LaNiGe2 (Pnma, No. 62), (001) slab, film thickness 5.2 Å | hybrid DFT (HSE06) (remark: doubtful: it includes the strain energy of another functional's geometry) | surface energy 1.20 J/m²
Nb2Sn3 (Cmce), (001) surface, 7.1 Å film | HISS | density of states within about 0.2 eV of the Fermi level 0.370 states/eV per atom
SbPS4 (C222_1, No. 20) | hybrid DFT (HSE06) | theoretical band gap 2.71 eV
Ga2Se5 (C2/m, No. 12), atomically thin sheet, 1-layer-thick film | rev-vdW-DF2 | ionization energy 5.55 eV
TaW3Se8 (P-6m2), Mo substituting for W (site 2 of 2), 1 in 9 | GFN1-xTB (tight binding) | density of states within about 0.4 eV of the Fermi level 0.316 states/eV per atom
TaVB4 (P6/mmm, No. 191), (11-20) slab, film thickness 9.1 Å | PET-OMat-S (machine-learned potential) | surface energy 2.86 J/m²
Ge3AsP2 (C2/m), sheet, 1 layer | rVV10 | electron affinity 4.10 eV
Ba3Ti2PbO9 (P-3m1, No. 164), nitrogen on the oxygen site (N_O) (next to 2 Ti), 1-in-18 replacement | hybrid DFT (HSE06) | net spin moment of the cell 1 μB | largest spin moment on one atom 0.784 μB
chalcopyrite CuGaSe2 (I-42d, No. 122), carbon on the selenium site (C_Se), 1-in-20 replacement | AK13 | theoretical widest gap near the Fermi level 1.051 eV | theoretical gap between filled and empty levels 0.000 eV; vs measured: undoped CuGaSe2 (chalcopyrite, I-42d): band gap = 1.68 eV
Ta7Nb9 (Pm-3m, No. 221), neutral tantalum vacancy defect (Vac_Ta) (site 2 of 3), 32-site supercell, μ_Nb at the Nb-rich limit | r²SCAN+SOC (remark: doubtful: it includes the strain energy of another functional's geometry) | formation energy 2.35 eV
RuPt2O6 (P-31m, No. 162) | SCAN | magnetic moment 0.22 μB per atom
CaMg5Y4 (P4/mmm, No. 123), (101) slab, film thickness 11.1 Å | hybrid DFT (HSE06) | theoretical band gap 0.00 eV
TaNb2WS8 (Pmm2, No. 25), chlorine on the sulfur site (Cl_S) (next to 1 Nb and 2 Ta), 1-in-16 replacement | HISS+SOC | density of states within about 0.4 eV of the Fermi level 0.287 states/eV per atom
Li2CrF6 (P4_2/mnm, No. 136), zinc on the lithium site (Zn_Li), 1-in-8 replacement | DFT (r2SCAN) (remark: doubtful) | theoretical widest gap near the Fermi level 1.472 eV
BaPd4BiP2 (P4/mmm, No. 123), arsenic on the bismuth site (As_Bi), 1-in-4 replacement | rMS-RPBEl | density of states within about 0.4 eV of the Fermi level 0.569 states/eV per atom
Mg2Zn2Se3Te (Cm, No. 8) | DD-r²SCANH | theoretical widest gap near the Fermi level 2.863 eV | theoretical gap between filled and empty levels 2.863 eV
Y5P4S (I4/m, No. 87) | SevenNet-0 (machine-learned potential) | elastic constant C44 33.17 GPa | Poisson's ratio (Hill average) 0.283 | longitudinal speed of sound in a polycrystal 5.828 km/s | transverse speed of sound in a polycrystal 3.207 km/s | elastic Debye temperature 376.5 K
SrAg2GeS4 (I222), (001) surface, 11.4 Å film | mBEEF | electron affinity 3.82 eV
Ge6Si5C (Pm, No. 6), neutral silicon vacancy defect (Vac_Si) (site 1 of 5), 72-atom simulation cell, with respect to the elemental phases | hybrid DFT (HSE06) (remark: doubtful: it includes the strain energy of another functional's geometry) | formation energy 2.45 eV
Mg2SiO4 (Fd-3m), Co substituting for Mg, 1 in 16 | DD-RSH-CAM (remark: doubtful) | theoretical widest gap near the Fermi level 4.406 eV; vs measured: undoped Mg2SiO4 (forsterite, olivine, Pnma): band gap = 8.8 eV (approximate)
Sr2SbBr (I4_1/amd, No. 141) | hybrid DFT (HSE06) | theoretical smallest direct gap 1.691 eV
CaLaZn (I4mm), (100) surface, 3.6 Å film | DFT (PBEsol) (remark: doubtful) | density of states within about 0.2 eV of the Fermi level 1.367 states/eV per atom
AgOF (C2/m), (010) surface, 9.6 Å film | HISS (remark: doubtful: the cells may be in different spin or electronic states, so their differences needn't come from the stated change) | theoretical band gap 1.35 eV
In3Sn (I4/mmm), Sb substituting for Sn, 1 in 8 | hybrid DFT (HSE06) (remark: doubtful) | density of states within about 0.4 eV of the Fermi level 0.369 states/eV per atom